First-principles data

## InGaN2 (space group No. 59)
GFN1-xTB (tight binding) results
volume per atom: 14.5 Å³/atom

## IrCo2Ni (space group No. 47)
MACE-MPA-0 (machine-learned potential) results
remark: not the ground state
volume per atom: 12.0 Å³/atom

## NiS (space group P63/mmc), on the lattice of NiSe
DFT (LDA) results
density of electronic states g(E) within roughly 0.2 eV on either side of the Fermi level: 0.846 states/eV per atom
⟨v_F⟩: 3.403 10⁵ m/s
maximum spin magnetic moment on a single atom: 0.000 μ_B
experiment: unstrained NiS (P63/mmc): ordered moment 1.5 μB (for Ni, just below the first-order magnetic transition)

## TiSiO4 (space group No. 26)
rigid-ion Morse (force field) results
remark: without LO-TO splitting
maximum zone-center phonon frequency (no LO-TO splitting): 1064 cm^-1